Calculated properties

- monoclinic K1 Mn2 O10 Se2 (C2/m): DFT-r2SCAN net magnetization 0.5 μB per atom
- Hf2Se3S3, sheet: DFT-PBE (remark: doubtful) E_vac − E_VBM 5.7 eV
- monoclinic Li2 Mn1 O10 V3 (Pm): PBE+U largest atomic spin magnetic moment 2.980 μ_B
- Nb3MoCo8 (P-4m2): DFT-PBE lattice constant a 4.743 Å, length of lattice vector c 6.706 Å, mass density 9.313 g cm⁻³, average nearest-neighbor distance 2.487 Å, shortest Nb–X distance (X in the first shell) 2.704 Å, maximum first-shell bond length around niobium 2.954 Å
- tetragonal Ga1 In1 N4 Y2 (P-42m), +1.5% biaxial strain in the (100) plane: PBE0@PBE calculated smallest valence-to-conduction band gap at the same k-point 2.214 eV
- B1 TaC, -0.8% biaxial strain in the (001) plane: DFT-PBE (remark: without LO-TO splitting) highest Γ-point phonon frequency 566 cm^-1
- monoclinic Ga1 In1 N1 Sb1 (Pm): HSEsol calculated energy band gap 0.0 eV
- hexagonal BN, +0.75% biaxial strain in the (0001) plane: DFT-r2SCAN calculated energy band gap 4.1 eV [experimental value: unstrained BN (hexagonal, P63/mmc): band gap = 5.8 eV (direct)]
- hexagonal Ga1 Mn1 Nd3 S7 (P63): DFT-PBE lattice constant a 10.02 Å, length of lattice vector c 6.157 Å [experimental value: a = 9.91, c = 6.07 Å]
- CaPbHfTiO6 (Pm): DFT-PBEsol (remark: doubtful: the cell's symmetry or starting geometry may have kept it from a lower structure) atomic volume 13 Å3/atom
- cubic Co2 Ta1 (Fd-3m), -0.5% biaxial strain in the (111) plane: DFT-PBEsol (remark: doubtful) half-trace of the in-plane stress tensor (compression negative) -2.830 GPa
- orthorhombic As2 Cl2 Na3 V1 (Fmm2), at 2 GPa: DFT-PBE harmonic mean of the directional hole effective masses 0.384 m_0
- monoclinic Al12 As9 P2 Sb1 (Pm), +2.4% biaxial strain in the (010) plane: HSEsol calculated energy band gap 1.7 eV
- cubic Ag1 Al1 Ni1 Pt1 (F-43m): DFT-PBEsol near-Fermi-level density of states (DOS, window half-width ≈ 0.2 eV) 0.510 states/eV per atom, ⟨vF⟩ 5.870 10⁵ m/s
- monoclinic Si4 V3 Zr1 (Pm): DFT-PBE mass density 5.129 g cm⁻³, average nearest-neighbor distance 2.471 Å, lattice constant a 4.946 Å, lattice parameter b 3.690 Å, length of lattice vector c 6.325 Å, lattice angle β of the conventional cell 91.61 °
- tetragonal Li2 Nb1 O6 Ta1 (P4/m), at 20 GPa: GW (G₀W₀@PBE) calculated energy band gap 3.3 eV